When the (001) surface of Pb2Sn7Te10 [P4/mmm] is calculated with r2SCAN+rVV10, the surface energy is 0.25 J m⁻².

We ran r2SCAN+rVV10 on the (331) surface of Li5RhPd4In6 [F-43m] and found that its surface energy is 1.06 J m⁻².

When Ni3Ti5GeO15 [P21] is calculated with r2SCAN+U, the heat of formation is -2.57 eV per atom.

We ran r2SCAN+rVV10 on manganese niobium sulfide (MnNb7S16) [Pmma, No. 51] and found that its modulus of rigidity (G) is 29 GPa and its Young modulus is 73 GPa.